Calculated properties

compound; symmetry; system; theory; remark; electron affinity [eV]; experiment
AlSe; C2/m, No. 12; two-dimensional (2D) nanosheet, 2 ML; r2SCAN+D3(BJ); -; 3.42; -
NbWReS6; Cm; sheet, 1 layer; PBE+D3(BJ); -; 4.34; -
As2S3; P21/c, No. 14; two-dimensional (2D) nanosheet, 2 ML; PBE+D3(BJ); -; 3.99; -
Zn2SeTe; R3m, No. 160; (11-20) surface plane, 8.3 Å thick; DFT-PBEsol; -; 3.68; -
GaAlAs2; P3m1, No. 156; (11-20) surface plane, 4.0 Å thick; DFT-r2SCAN; -; 3.64; -
GaAlInP3; P3m1; (11-20) surface, 7.9 Å film; DFT-PBEsol; -; 4.20; -
2H-CuInO2; -; (11-20) surface plane, 5.0 Å thick; DFT-PBE; -; 4.39; -
R-Nb2O5; C2/m; (100) surface, 6.4 Å film; DFT (LDA); -; 4.17; Nb2O5 (phase not stated): electron affinity = 4.25 eV (from conduction band minimum versus vacuum)
SnPtSe2S2; -; sheet; DFT-PBE; -; 4.65; -
TiSiC2; R3m, No. 160; (11-20) surface plane, 6.4 Å thick; HSE03; -; 3.18; -
h-MgO; P63/mmc, No. 194; (11-20) surface plane, 8.7 Å thick; LAK; -; 2.08; MgO (Fm-3m): electron affinity = 1 eV
CuPt-ordered InGaSb2; -; (11-20) surface plane, 11.2 Å thick; DFT-PBEsol; -; 4.05; -
AsSbSeTe2; R3m, No. 160; two-dimensional (2D) nanosheet, 3 ML; DFT-r2SCAN; doubtful; 4.17; -
InAl2SbAs2; Imm2, No. 44; (1 0 0) surface plane, 6.3 Å thick; DFT-HSE06; -; 4.63; -
Mo3WS4Se4; R3m, No. 160; two-dimensional (2D) nanosheet, number of layers: 1; DFT-HSE06; doubtful; 3.56; -
ilmenite-type MgSnO3; -; (0001) surface plane, 18.8 Å thick; DFT (LDA); -; 3.22; -